Simulation summary

crystal & functional & remark & q_Co (Hirshfeld, product 1) [e] \\
\hline
gas-phase abstraction Co(EtCp)2 + CH3 → Co(cyclo[C(CH2CH2)CHCHCHCH])(EtCp) + CH4 & ωB97X-D3(BJ) & a species has a lower, rearranged form & 0.11 \\